DFT results

Task: estimate the OFR2 result for BiAg2SbO2S2 in Imma (remark: doubtful: it includes the strain energy of another functional's geometry).
Answer: formation energy -0.66 eV/atom

Q: What does SG4 give for a (110)-oriented surface of CoY3Te in P21/m (slab thickness = 10.4 Å) (remark: doubtful: it includes the strain energy of another functional's geometry)?
A: The surface energy per unit area is 1.26 J/m2.

Task: estimate the DFT-PBEsol result for the neutral O self-interstitial in fluorite PuO2 (24-site supercell) (remark: doubtful).
Answer: density of states N(E) averaged over approximately EF ± 0.4 eV 1.132 states/eV per atom and spin polarisation near the Fermi level 100 %

Q: What does r2SCAN-L give for Sn6PdBa2 in P-3m1?
A: The density of states N(E) averaged over approximately EF ± 0.2 eV is 0.371 states/eV per atom.

Task: estimate the DFT (r2SCAN) result for a (10-10)-oriented surface of SnPd2 in P-62m (slab thickness = 12.8 Å).
Answer: density of states N(E) averaged over approximately EF ± 0.2 eV 0.296 states/eV per atom

Task: estimate the DFT (r2SCAN) result for a S-on-B substitution in Fe7B3 in P63mc (1-in-12 replacement) (remark: doubtful: it includes the strain energy of another functional's geometry).
Answer: substitution energy 0.62 eV

Q: What does hybrid DFT (HSE06) give for W3GeSi5 in Fmm2?
A: The density of states N(E) averaged over approximately EF ± 0.4 eV is 0.076 states/eV per atom.

Task: estimate the r2SCAN+SOC result for a (010)-oriented surface of WYN3 in C2/m (slab thickness = 3.6 Å).
Answer: theoretical band gap 1.14 eV